DFT results

With r2SCAN, we obtain for Sc2Ti2C3 [C2/m] a Sc 3d PDOS at E_F (states/eV/Sc atom) of 0.61, a Ti 3d PDOS at E_F (states/eV/Ti atom) of 0.46 and a C 2p PDOS at E_F (states/eV/C atom) of 0.11.